DFT results

| Crystal | Space group | Method | Remark | Result |
|---|---|---|---|---|
| Rh-Pd-Pt-Sn compound RhPdPtSn | #47 | r2SCAN | - | free-carrier plasma frequency 3.93 eV; rms electron group velocity at E_F 3.05 ×10⁵ m/s; interconnect figure of merit ρλ 10.5 ×10⁻¹⁶ Ω m²; minimum plasma energy ħω_p 3.75 eV; maximum plasma energy ħω_p 4.04 eV; resistivity × MFP along the best axis 10.4 ×10⁻¹⁶ Ω m² |
| TbCoGa | Pnma | r2SCAN | - | number of electrons in occupied 4p states per Ga atom 2.3; mean energy of the filled gallium 4p states measured from the Fermi level -2.53 eV |
| calcium platinum silicide (CaPt₂Si₂) | #129 | r2SCAN | - | resistivity × MFP, worst axis 71.4 ×10⁻¹⁶ Ω m² |
| potassium iridium oxide (K₃IrO₄) | #139 | HSE06 | - | computed E_g 1.50 eV |
| platinum gallium germanide (Pt₇GaGe₂) | #139 | r2SCAN | metallic, and in good metals electrons carry most of the heat | bulk-to-shear modulus ratio 3.88; longitudinal speed of sound 4.17 km/s; sound velocity v_T (shear mode) 1.82 km/s; average sound velocity 2.06 km/s; T_D 244 K; minimum phonon thermal conductivity 0.69 W m⁻¹ K⁻¹ |
| Ti₆C₃ON₂ | #12 | r2SCAN | - | number of electrons in occupied 3d states per Ti atom 2.6; mean energy of the filled titanium 3d states measured from the Fermi level -3.82 eV; number of electrons in occupied 2p states per C atom 3.4; mean energy of the filled carbon 2p states measured from the Fermi level -3.85 eV; number of electrons in occupied 2p states per O atom 5.0; mean energy of the filled oxygen 2p states measured from the Fermi level -6.63 eV |
| Ga₂CdBr₂Cl₆ | #147 | r2SCAN+rVV10 | - | n-type DOS effective mass 0.47 m0; 300 K effective density of conduction-band states N_C 8e+18 cm^-3; energy separation between the two lowest conduction bands 1.39 eV; hole effective mass m_h* 4.2 m0; m*_DOS,h 7.1 m0; VB effective density of states at 300 K 4.7e+20 cm^-3 |
| Sr₂BaTeO₆ | #14 | r2SCAN | - | E_hull 78 meV per atom; cohesion energy 4.98 eV/atom; calculated density 5.60 g/cm^3; formation energy per atom including spin-orbit coupling -2.475 eV/atom |
| half-Heusler PtScSb | - | r2SCAN | - | average Bader volume per Sc atom 11.2 Å^3; average Bader volume per Pt atom 26.5 Å^3; average Bader volume per Sb atom 26.4 Å^3 |
| calcium cobalt gold nitride (Ca₂CoAuN) | #123 | r2SCAN | - | average net Bader charge per Ca atom 1.39 e; average net Bader charge per Co atom 0.15 e; average net Bader charge per Au atom -1.36 e; average net Bader charge per N atom -1.58 e |
| Yb-Pd compound YbPd₃ | #221 | r2SCAN | - | wavelength of the reflectance dip 620 nm; dip reflectance 37 % |
| lanthanum platinum silver germanide (La₃Pt₂Ag₂Ge₄) | #71 | r2SCAN | - | imaginary dielectric function ε_2 (interband only) at 0.5 eV 43; imaginary dielectric function ε_2 (interband only) at 0.75 eV 32; imaginary dielectric function ε_2 (interband only) at 1 eV 19; imaginary dielectric function ε_2 (interband only) at 1.25 eV 20; imaginary dielectric function ε_2 (interband only) at 1.5 eV 16; imaginary dielectric function ε_2 (interband only) at 2 eV 12 |
| CsRhSe₂O₈ | #147 | r2SCAN | - | cell volume per atom 16.3 Å3/atom |
| Ni-Cu-Zn compound Ni₆CuZn₂ | #12 | r2SCAN | - | net magnetization 0.21 μ_B/atom |
| C₆H₁₀Br₂N₂ | #14 | r2SCAN+rVV10 | - | average net Bader charge per C atom 0.09 e; average net Bader charge per H atom 0.33 e; average net Bader charge per N atom -1.19 e; average net Bader charge per Br atom -0.73 e |
| scandium niobium nitride (ScNbN₂) | #194 | r2SCAN | - | bulk-to-shear modulus ratio 1.37; longitudinal speed of sound 9.29 km/s; sound velocity v_T (shear mode) 5.64 km/s; average sound velocity 6.24 km/s; T_D 840 K; minimum phonon thermal conductivity 2.3 W m⁻¹ K⁻¹ |
| Zn-Ga compound Zn₆Ga₅ | #12 | r2SCAN | - | absorption cross section per unit volume of a small sphere in water from 400 to 700 nm 4.0 μm²/μm³; absorption cross section per unit volume of a small sphere in water from 700 to 1350 nm 1.3 μm²/μm³ |
| Nb-Co-Ir-Zn compound NbCoIrZn | #216 | r2SCAN | - | lightness (L*) 77; a* 2; color parameter b* -5; C*_ab 5 |
| CdTcO4I | C2/m | r2SCAN | - | energy separation between the two highest valence bands 0.39 eV |
| potassium scandium uranium telluride (K₄Sc₃UTe₈) | #166 | r2SCAN+rVV10 | - | normalized first moment of the occupied U 5f projected density of states about the VBM -0.22 eV; number of electrons in occupied 5s states per Te atom 1.7; normalized first moment of the occupied Te 5s projected density of states about the VBM -11.37 eV; number of electrons in occupied 5p states per Te atom 4.8; normalized first moment of the occupied Te 5p projected density of states about the VBM -2.98 eV |
| Ca-Pt-Zn-Al compound Ca₂Pt₄Zn₃Al | #115 | r2SCAN | - | G-modulus 28.0 GPa; Young's modulus (Y) 77.4 GPa; transverse contraction ratio 0.38; calculated density 9.77 g/cm^3; K 107 GPa; elastic anisotropy (universal index) 0.27 |
| scandium palladium silicide (Sc₂PdSi₂) | #12 | HSE06 | - | computed E_g 0.00 eV |
| calcium aluminum germanide (Ca₂AlGe₂) | #12 | r2SCAN | - | average Bader volume per Ca atom 15.0 Å^3; average Bader volume per Al atom 12.4 Å^3; average Bader volume per Ge atom 36.4 Å^3 |
| Rb-Mg-Pb-Sn compound Rb₄Mg₂PbSn | #38 | r2SCAN | - | number of electrons in occupied 5s states per Sn atom 1.7; normalized first moment of the occupied Sn 5s projected density of states about the VBM -6.45 eV; number of electrons in occupied 5p states per Sn atom 4.1; normalized first moment of the occupied Sn 5p projected density of states about the VBM -0.81 eV |